DFT results

According to r2SCAN meta-GGA, the (112) facet of Co3Ni4Pt (Pmmm) has a surface energy γ of 2.0 J m⁻².
At the HSE06 hybrid DFT level, BaCs2S5Ti (P21) shows a calculated E_gap of 1.3 eV.
At the PBEsol+DMFT at 600 K level, FeO (C2/c) (double counting: following, bands: pbesol, kelvin: 600) shows a DMFT fractional weight of one magnetic ion species in the states at the poorer gap edge of 0.00 %.
At the r2SCAN meta-GGA level, the (11-20) facet of Co3NiU4 (R3m) shows a surface energy γ of 2.0 J m⁻².
According to DD-RSH-CAM with spin-orbit coupling, Rb3S2Se (Pbam) has a calculated E_gap of 3.5 eV.
According to r2SCAN+rVV10, As2CuO2Y3 (R3m) has a ρ_calc of 5.88 g/cm3, a cohesive energy of 5.94 eV/atom and a Fermi-level density of states of 0.041 per eV per atom.
According to r2SCAN meta-GGA, the (110) surface of LiTaNb2N4 (Pnnm) has a surface energy γ of 2.4 J m⁻².
According to r2SCAN meta-GGA, Mg2N3Nb (Imm2) has a magnetic moment per atom of 0.0 μB/atom.
According to r2SCAN+U, BaCo3(P2O7)2 (P21/c) has a ΔEf of -2.4 eV/atom.
According to r2SCAN+U, VOF (P2/m) has a maximum local moment m_max of 1.51 μ_B, a spontaneous magnetization of 0.00 T and an energy by which FM order is favored over the best competing order of -63 meV per magnetic atom.
According to r2SCAN+U, Cu3MgO12Si4 (Pmna) has a ρ_calc of 3.77 g/cm3 and an E_hull (compound itself excluded from the hull) of 54 meV per atom.
At the r2SCAN meta-GGA level, CoS5Sb2Sr (C2/c) shows a maximum local moment m_max of 2.42 μ_B, a spontaneous magnetization of 0.00 T and an energy by which FM order is favored over the best competing order of -16 meV per magnetic atom.